Crystal & Space group & Functional & Remark & Formation energy from the elements [eV atom⁻¹] \\
\hline
rhombohedral Bi$_{2}$As$_{2}$STe$_{5}$ & R3m, #160 & DFT-LDA & doubtful: it includes the strain energy of another functional's geometry & -0.11 \\